At the r2SCAN+rVV10 level, RbTaH2Cl8 [P-1] shows an average QTAIM charge of Rb of 0.90 e, an average QTAIM charge of Ta of 2.63 e, an average QTAIM charge of H of 0.37 e and an average QTAIM charge of Cl of -0.53 e.